Computed values

Ru5Ir (R32), -1% uniaxial strain along [11-20]
functional: r2SCAN
atomic volume: 14 A^3/atom

Mg4TeSe3 (P-43m)
functional: PBEsol
calculated bandgap energy: 2.0 eV

SnGe2Te3 (I4/mmm), pressure: 3 GPa
functional: PBEsol
atomic volume: 26 A^3/atom

Bi3SbSe3Te3 (Cm)
functional: PBEsol
formation energy per atom: -0.3 eV per atom